MgCdCu3Ga (P63mc) by r2SCAN meta-GGA -> volume 15 Å³ per atom